[r2SCAN] Al5Ag2Ti (Pmma): formation energy per atom = -0.20 eV/atom
[r2SCAN] SmPaO4 (Fd-3m): formation energy per atom = -3.97 eV/atom
[r²SCAN+rVV10] Bi2Sr5Sb2 (Cmce): formation energy per atom = -1.17 eV/atom
[r²SCAN+rVV10] Pt4IrLi3 (P3m1): formation energy per atom = -0.33 eV/atom
[r2SCAN] MnN (P4/mmm): formation energy per atom = -0.56 eV/atom
[r2SCAN] BaSi4O9 (C2/m): formation energy per atom = -3.09 eV/atom
[r2SCAN] half-Heusler SnPdHf (F-43m): formation energy per atom = -0.78 eV/atom
[r2SCAN] Fe4GaSb (P-62m): formation energy per atom = 0.07 eV/atom
[r2SCAN] Ga2Pt5Hf (I4/mmm): formation energy per atom = -0.86 eV/atom
[r2SCAN] Rh3Ge2 (P-3m1): formation energy per atom = -0.52 eV/atom
[r2SCAN] Mn3LiSb2 (P4/nmm): formation energy per atom = -0.30 eV/atom
[r²SCAN+rVV10] Rb2CdSnTe4 (I-42m): formation energy per atom = -0.80 eV/atom
[r²SCAN+rVV10] ZnCu2GeTe2S2 (P1): formation energy per atom = -0.35 eV/atom
[r²SCAN+rVV10] Cs2Be7FeHf8Te8 (P1): formation energy per atom = -0.68 eV/atom
[r2SCAN] LaGeAsO6 (P312): formation energy per atom = -2.30 eV/atom
[r2SCAN] Fe4HfSc (F-43m): formation energy per atom = -0.22 eV/atom